Computed values

| compound | system | theory | Ge-O distance at the transition state (a bond that the reaction forms) [Å] | Ge-H distance at the transition state (a bond that the reaction forms) [Å] | scissile O–H bond length in the transition structure [angstrom] | scissile Ge–Ge bond length in the transition-state geometry [angstrom] |
|---|---|---|---|---|---|---|
| Ge(111) surface with each topmost Ge atom bonded to one H atom | etch step (*Ge)Ge(OH)3 + H2O(g) → *GeH + Ge(OH)4(g) (H2O breaking the last Ge-Ge back bond; once the site has reacted with 2 H2O), simulation cell of 1.25 nm² | r2SCAN+rVV10 | 1.95 | 2.91 | 1.00 | 3.22 |